Simulation summary

With GGA-PBE, we obtain for monoclinic Ag8YK (C2/m) (-1.5% isotropic strain within the (001) plane) a computed electronic band gap of 0.00 eV.

Calculations on trigonal CaLi2SiO4 (P3121) (under uniaxial strain of +1.2% in the [0001] direction) with HSE06@PBE yield a computed electronic band gap of 6.63 eV.

Calculations on cubic ordered AlSb0.25As0.75 (P-43m) with GW (G₀W₀@PBE) yield a computed electronic band gap of 1.26 eV.

Calculations on tetragonal Sn3HfO8 (P-4m2) (at 16 gigapascals) with HSE06@PBE yield a computed electronic band gap of 3.09 eV.

With GGA-PBEsol, we obtain for orthorhombic Ti2ScKO6 (Amm2) a computed electronic band gap of 2.40 eV.

With PBE0@PBE, we obtain for trigonal Ga3PAs2 (P3m1) a computed electronic band gap of 2.32 eV.

Calculations on tetragonal CaLi4Se2I2 (P4/mmm) with GW (G₀W₀@PBE) yield a computed electronic band gap of 4.56 eV.

Calculations on tetragonal ordered Hf0.5Ti0.5S2 (P-4m2) (at 16 gigapascals) with GGA-PBE (remark: doubtful: the gap is so narrow that the bands may be crossed or inverted) yield a computed electronic band gap of 0.08 eV.